| Crystal | Space group | Case | Theory | Remark | Result |
|---|---|---|---|---|---|
| Ba4Sn2O | P21/m | - | r2SCAN+rVV10 | - | volume 38.4 Å³/atom |
| Al2Te2Se | Cc | - | r2SCAN+rVV10 | - | density 4.31 g/cm³; energy above competing phases 20 meV/atom; cohesive energy 3.70 eV/atom |
| orthorhombic NdVO3 | - | (112) face | r²SCAN | on (112), C next to Nd and V, H to O | energy of CH4's fragments side by side in r2SCAN 0.09 eV |
| Ca3InAs3 | Pnma | - | r2SCAN+rVV10 | - | formation energy -1.20 eV/atom |
| BaTaReO7 | R-3 | - | r²SCAN | - | magnetic moment 0.00 μB/atom |
| SrCu2O2 | I41/amd | - | r2SCAN+rVV10 | - | shear modulus 30 GPa; Young's modulus 82 GPa |
| LiNbO3-type ZnTiO3 | - | - | r2SCAN+U | - | magnetic moment 0.00 μB/atom |
| Li2CuF4 | Fd-3m | - | r2SCAN+rVV10 | - | formation energy -2.51 eV/atom |
| BaYAgSe3 | Cmcm | interstitial H | r2SCAN, against HSE06's band edges | - | defect's donor level, below the conduction-band bottom 0.86 eV; defect's acceptor level, above the valence-band top 1.25 eV; defect's deepest level, from the nearer band edge 0.86 eV |
| La2MgSiO6 | R-3 | - | r²SCAN | - | density 6.40 g/cm³; energy above competing phases 40 meV/atom; cohesive energy 6.56 eV/atom |
| Li2V7Si4S16 | P1 | - | HSE06 | - | calculated least direct gap 2.68 eV |
| Nb5GaAs2 | I4/mcm | O interstitial defect (O_{i}) | r²SCAN | - | change of the cell's net moment with one O atom added 0.00 μB |
| GeSi5C6 | P-4m2 | - | r2SCAN+rVV10 | - | magnetic moment 0.00 μB/atom |
| YMn4Al7Te16 | P-4 | - | HSE06 | - | density 4.57 g/cm³; energy above competing phases 60 meV/atom |
| K8Ag8Mg8HfSn7O32 | P1 | (102) surface | r2SCAN+rVV10 | - | surface energy 0.88 J/m2 |
| KPrSe2 | R-3m | substitutional As impurity at the Se site (AsSe) | r2SCAN+rVV10, against HSE06's band edges | 4f levels left out | dopant acceptor level above the valence-band top 1.17 eV |